Ba2ZrTiO6 in P4mm, Sc-for-Ti substitution, 1 out of 4 / MVS / total magnetization of the cell 0.970 μB / highest spin magnetic moment among all atomic sites 0.104 μB
Ga3Al3PAs5 in P1, neutral Ga-site vacancy (site 2 of 3), simulation box of 24 atoms / SCAN+rVV10 (remark: doubtful: the moment doesn't fit the electron count, so bands are partly filled on this k-mesh) / total magnetization of the cell 0.667 μB / highest spin magnetic moment among all atomic sites 0.205 μB
In2Al5As5Sb2 in Cm, Pb-for-In substitution (site 2 of 2), 1 out of 6 / GGA-PBEsol (remark: doubtful) / total magnetization of the cell 0.333 μB / highest spin magnetic moment among all atomic sites 0.041 μB
V3MnGa2C2 in P3m1, neutral H interstitial, simulation box of 32 atoms / GGA-PBEsol (remark: doubtful) / total magnetization of the cell 6.543 μB
scheelite-type BaMoO4 in I4_1/a, Ag-for-Mo substitution, 1 out of 4 / GGA-PBEsol / total magnetization of the cell 3 μB / highest spin magnetic moment among all atomic sites 0.544 μB
Nb4Co5Sb5 in I-4, Ti-for-Nb substitution, 1 out of 8 / r²SCAN (remark: doubtful) / total magnetization of the cell 0.945 μB
Mg3V2O8 in Cmce, W-for-Mg substitution (site 1 of 2), 1 out of 6 / r2SCAN+rVV10 / total magnetization of the cell 4 μB
In3GaN4 in P-4m2, neutral In-site vacancy (site 2 of 2), simulation box of 32 atoms / GAM / total magnetization of the cell 3 μB / highest spin magnetic moment among all atomic sites 0.508 μB
VTa2NbC4 in R-3m, Cr substituting for Nb, 1 in 4 / r²SCAN (remark: doubtful) / total magnetization of the cell 1.139 μB
cubic diamond (C), substitutional Ni impurity, 1 out of 54 / GGA-PBEsol (remark: doubtful: the moment doesn't fit the electron count, so bands are partly filled on this k-mesh) / total magnetization of the cell 0.813 μB / highest spin magnetic moment among all atomic sites 0.337 μB
V2Sn2S5Se3 in Pm, As-for-Se substitution (site 2 of 3), 1 out of 6 / vdW-DF2 / total magnetization of the cell 4.126 μB / highest spin magnetic moment among all atomic sites 1.214 μB
Ba3ZrTi2O9 in Amm2, F-for-O substitution (next to 1 Ti), 1 out of 18 / r²SCAN / total magnetization of the cell 1 μB / highest spin magnetic moment among all atomic sites 0.293 μB
karrooite (MgTi2O5) in Cmcm, C-for-O substitution (next to 2 Mg and 2 Ti), 1 out of 30 / mBEEF / total magnetization of the cell 2 μB / highest spin magnetic moment among all atomic sites 0.762 μB
Y3Fe4Ga4 in I-42m, neutral Ga-on-Fe antisite defect, simulation box of 33 atoms / r²SCAN (remark: doubtful) / total magnetization of the cell 27.06 μB
BeHgGeSe4 in I-4, neutral Hg-site vacancy, simulation box of 35 atoms / vdW-DF2 (remark: doubtful: the moment doesn't fit the electron count, so bands are partly filled on this k-mesh) / total magnetization of the cell 1.851 μB / highest spin magnetic moment among all atomic sites 0.187 μB
YGaO3 in C2/c, Cl-for-O substitution (site 1 of 3), 1 out of 24 / TM / total magnetization of the cell 1 μB / highest spin magnetic moment among all atomic sites 0.181 μB
Cu2WO4 in P-1, Be-for-Cu substitution (site 1 of 5), 1 out of 8 / GGA-PBEsol / total magnetization of the cell 1 μB
ScAl4N5 in I-4m2, neutral Al-site vacancy (site 1 of 2), simulation box of 50 atoms / r2SCAN+D3(BJ)-ATM / total magnetization of the cell 3 μB / highest spin magnetic moment among all atomic sites 0.630 μB
TiAgF6 in P-1, neutral O interstitial, 32-atom cell / WC / total magnetization of the cell 3.945 μB / highest spin magnetic moment among all atomic sites 0.567 μB
ZnCrAlS4 in Imma, Si substituting for Al, 1 in 4 / r2SCAN+rVV10 (remark: doubtful: the moment doesn't fit the electron count, so bands are partly filled on this k-mesh) / total magnetization of the cell 11.11 μB / highest spin magnetic moment among all atomic sites 2.760 μB
FrRbMnF6 in F-43m, neutral Rb-on-Fr antisite defect, simulation box of 36 atoms / HLE17 / total magnetization of the cell 11.97 μB / highest spin magnetic moment among all atomic sites 2.944 μB
Al8PAs5Sb2 in Cm, neutral Al-site vacancy (site 3 of 8), simulation box of 32 atoms / AM05 (remark: doubtful) / total magnetization of the cell 1.038 μB
BeHg2Te3 in P3m1, Ag substituting for Hg (site 2 of 4), 6.25% Ag / GGA-PBEsol (remark: doubtful) / total magnetization of the cell 0.473 μB / highest spin magnetic moment among all atomic sites 0.039 μB
HfZrVS6, In substituting for V in a sheet, 1 in 4 / r²SCAN / total magnetization of the cell 2.009 μB / highest spin magnetic moment among all atomic sites 0.853 μB